We ran rev-vdW-DF2 with HSE06 band edges on an iron interstitial defect (Fe_i) in hafnon (HfSiO4) (with the pure elements as reservoirs) (remark: a lower state may be missing; not checked against measurements) and found that its midgap formation energy is 4.24 eV and its equilibrium charge state for a mid-gap Fermi level is 1 e. When a nickel interstitial defect (Ni_i) in MgZn3Se4 (P-43m) (an ordered alloy, with the pure elements as reservoirs) is calculated with rev-vdW-DF2 with HSE06 band edges (remark: a lower state may be missing; not checked against measurements), the midgap formation energy is 1.79 eV and the equilibrium charge state for a mid-gap Fermi level is 0.00 e. When a beryllium substitutional on titanium (Be_Ti) in tetragonal perovskite PbTiO3 (with the pure elements as reservoirs) is calculated with rev-vdW-DF2 with HSE06 band edges (remark: not checked against measurements), the midgap formation energy is 3.65 eV and the equilibrium charge state for a mid-gap Fermi level is -2 e. We ran rev-vdW-DF2 with HSE06 band edges on a tantalum substitutional on zirconium (Ta_Zr) in ZrSiO4 (I4_1/amd) (with the pure elements as reservoirs) (remark: not checked against measurements) and found that its midgap formation energy is 2.05 eV and its equilibrium charge state for a mid-gap Fermi level is 1 e.